CuMn2Ti3 [P4/mmm] / r2SCAN+SOC / orbital moment of Mn for c-axis magnetisation: 0.006 μ_B / Mn orbital magnetic moment (spin quantization axis along a): 0.009 μ_B
CrPt2Rh9 [P4/mmm] / r2SCAN+SOC / orbital moment of Cr for c-axis magnetisation: 0.021 μ_B / orbital moment of Pt for c-axis magnetisation: 0.008 μ_B / Cr orbital magnetic moment (spin quantization axis along a): 0.017 μ_B / Pt orbital magnetic moment (spin quantization axis along a): 0.000 μ_B
Co3YZr2 [P4/mmm] / r2SCAN+SOC / orbital moment of Y for c-axis magnetisation: -0.009 μ_B / orbital moment of Zr for c-axis magnetisation: -0.013 μ_B / Y orbital magnetic moment (spin quantization axis along a): -0.008 μ_B / Zr orbital magnetic moment (spin quantization axis along a): -0.014 μ_B
CaMnO8P2 [C2/m] / r2SCAN+SOC / orbital contribution to the Mn magnetic moment with spins oriented along [−0.35 0.09 1]: -0.015 μ_B / orbital contribution to the Mn magnetic moment with spins oriented along [1 −0.70 0.52]: -0.016 μ_B
AlCoCuNb [F-43m] / r2SCAN+SOC / orbital moment μL of Nb with magnetisation parallel to [1 −1 1]: -0.012 μ_B / orbital moment μL of Co with magnetisation parallel to [1 −1 1]: 0.039 μ_B / orbital moment μL of Co with magnetisation parallel to [110]: 0.045 μ_B
FePtRhW [I-4m2] / r2SCAN+SOC / orbital moment of W for c-axis magnetisation: 0.035 μ_B / orbital moment of Rh for c-axis magnetisation: -0.006 μ_B / W orbital magnetic moment (spin quantization axis along a): -0.004 μ_B
Ti4FeIr [P4/mmm] / r2SCAN+SOC / orbital moment of Fe for c-axis magnetisation: 0.017 μ_B / Fe orbital magnetic moment (spin quantization axis along a): 0.014 μ_B
CrCs2FeS4 [Fddd] / r2SCAN+SOC / orbital moment of Fe for c-axis magnetisation: 0.040 μ_B / m_orb(Fe) for M ∥ b: 0.038 μ_B
Ba4Sb2N [I4/mmm] / r2SCAN+SOC / orbital moment of N for c-axis magnetisation: -0.021 μ_B
CrSe8V3 [R-3m] / r2SCAN+SOC / orbital moment of Cr for c-axis magnetisation: -0.015 μ_B / Cr orbital magnetic moment (spin quantization axis along a): 0.007 μ_B
CoNi4Rh4 [I4/mmm] / r2SCAN+SOC / orbital moment of Rh for c-axis magnetisation: 0.057 μ_B / Rh orbital magnetic moment (spin quantization axis along a): 0.053 μ_B
Co2Ni5Rh5 [C2/m] / r2SCAN+SOC / orbital contribution to the Co magnetic moment with spins oriented along [1 0 −0.60]: 0.091 μ_B
Au2FePt [P4mm] / r2SCAN+SOC / orbital moment of Fe for c-axis magnetisation: 0.049 μ_B / orbital moment of Pt for c-axis magnetisation: 0.062 μ_B / Fe orbital magnetic moment (spin quantization axis along a): 0.038 μ_B / Pt orbital magnetic moment (spin quantization axis along a): 0.083 μ_B
CoFeHf2 [P4/mmm] / r2SCAN+SOC / orbital moment of Hf for c-axis magnetisation: -0.029 μ_B / orbital moment of Fe for c-axis magnetisation: 0.020 μ_B / orbital moment μL of Hf with magnetisation parallel to [110]: -0.027 μ_B
CoNiPt [I4mm] / r2SCAN+SOC / orbital moment of Co for c-axis magnetisation: 0.098 μ_B / orbital moment of Pt for c-axis magnetisation: 0.071 μ_B / orbital moment μL of Co with magnetisation parallel to [110]: 0.056 μ_B / orbital moment μL of Ni with magnetisation parallel to [110]: 0.040 μ_B / orbital moment μL of Pt with magnetisation parallel to [110]: 0.078 μ_B
MnRhZn4 [Immm] / r2SCAN+SOC / Mn orbital magnetic moment (spin quantization axis along a): 0.016 μ_B / orbital contribution to the Mn magnetic moment with spins oriented along [0 0.12 1]: 0.020 μ_B
CaCo9Mg2 [R-3m] / r2SCAN+SOC / orbital moment of Ca for c-axis magnetisation: -0.007 μ_B
W2CrRh9 [P4/mmm] / r2SCAN+SOC / orbital moment of Cr for c-axis magnetisation: 0.026 μ_B / Cr orbital magnetic moment (spin quantization axis along a): 0.020 μ_B
CrLaMnO8Sr3 [Amm2] / r2SCAN+SOC / orbital moment of Mn for c-axis magnetisation: -0.012 μ_B / m_orb(Mn) for M ∥ b: -0.012 μ_B
CoPtTi [Cmcm] / r2SCAN+SOC / m_orb(Ti) for M ∥ b: -0.029 μ_B / m_orb(Pt) for M ∥ b: 0.025 μ_B / Ti orbital magnetic moment (spin quantization axis along a): 0.002 μ_B / Co orbital magnetic moment (spin quantization axis along a): 0.051 μ_B
Co2IrRuTa2Zn2 [P-4m2] / r2SCAN+SOC / orbital moment of Ta for c-axis magnetisation: 0.013 μ_B / orbital moment of Ir for c-axis magnetisation: 0.036 μ_B / Ru orbital magnetic moment (spin quantization axis along a): 0.011 μ_B / Ir orbital magnetic moment (spin quantization axis along a): 0.015 μ_B
Fe2Pt [P63/mmc] / r2SCAN+SOC / orbital moment of Pt for c-axis magnetisation: 0.073 μ_B / Pt orbital magnetic moment (spin quantization axis along a): 0.085 μ_B
Br2Cl2Mn [C2/c] / r2SCAN+SOC / orbital moment μL of Mn with magnetisation parallel to [401]: 0.015 μ_B / orbital moment μL of Br with magnetisation parallel to [401]: -0.007 μ_B / orbital contribution to the Mn magnetic moment with spins oriented along [0.04 0 1]: 0.013 μ_B
La2Co2Ga [Immm] / r2SCAN+SOC / orbital contribution to the Co magnetic moment with spins oriented along [1 −0.15 0]: 0.065 μ_B